Simulation summary

GGA-PBEsol gives tantalum cobalt iridium germanide (Ta₂CoIrGe₂) (Cmm2, #35) (remark: doubtful: the average over energy may be far from the value at the Fermi level itself, and can even change the other way) an average DOS within approximately ±0.4 eV of the Fermi level of 0.499 states/eV per atom. PET-MAD-S 1.6 (machine-learned potential) gives calcium magnesium carbide (CaMgC₃) (Pmn2₁, #31) a mean atomic volume of 14.6 Å3/atom. MACE-MPA-0 (machine-learned potential) predicts that BaSrLaO3 (C2/c) has a formation energy of -2.79 eV per atom. r²SCAN gives a neutral Cd-on-Mg antisite in magnesium cadmium sulfide (MgCd₅S₆) (P3m1, #156) (48-atom cell) a mean outward NN displacement Δr around the defect of 0.074 angstrom and a greatest distance moved by any host atom of 0.090 angstrom. r2SCAN+rVV10 gives a neutral vacancy on the Pd sublattice (site 1 of 2) in palladium nickel sulfide (Pd₃NiS₄) (P4₂/m, #84) (32-atom cell, from the pure elements) an energy of formation of 2.64 eV. rSCAN gives a (0001) slab of alpha-Ga₂O₃ (9.0 Å film) an electron affinity (EA) of 3.63 eV. As measured, Ga2O3 (C2/m) has an electron affinity of 4 eV. HLE16 predicts that Na substituting for Ta in B-O₅Ta₂ (1 in 8) has a net μ_spin per cell of 4.004 μ_B and a max. atomic spin moment ms of 1.297 μ_B. HSE gives a substitutional La impurity in bcc W (1 in 32) an energy of substitution of 5.00 eV. CHGNet 0.3.0 (machine-learned potential) predicts that yttrium nickel zinc oxide (Y₂NiZnO₆) (R3̄, #148) (remark: without LO-TO splitting) has a highest-frequency Γ mode without LO–TO splitting of 701 cm^-1. r²SCAN gives the (001) surface of SrCo4Ge6 (I-42m) (4.3 Å film) a theoretical energy band gap of 0.00 eV. HSE06+D3(BJ) gives a sheet of Mo₃Nb₂S₇Se₃ (Cm, #8) (1 layer) a theoretical energy band gap of 0.55 eV. GGA-PBEsol gives the (010) surface of RbBr2Cl (Cm) (12.8 Å film) an average nearest-neighbor distance ⟨dNN⟩ of 2.664 angstrom and a separation of the closest pair of atoms of 2.416 angstrom. HSE gives the (110) surface of MgAuSb (F-43m) (13.7 Å film) a theoretical energy band gap of 0.00 eV. HSE gives a sheet of tungsten molybdenum oxide (WMo₂O₈) (P3̄m1, #164) (1 layer) an average DOS within approximately ±0.2 eV of the Fermi level of 0.201 states/eV per atom. HISS predicts that a neutral Cu-on-Pt antisite in intermetallic PtNiCuAl₃ (P3m1, #156) (36-atom cell) has an average DOS within approximately ±0.4 eV of the Fermi level of 0.196 states/eV per atom. r²SCAN gives a neutral Zn-on-Sc antisite in ordered Mg₀.₅Zn₀.₅Sc (P4/mmm, #123) (32-atom cell) an average DOS within approximately ±0.4 eV of the Fermi level of 0.832 states/eV per atom.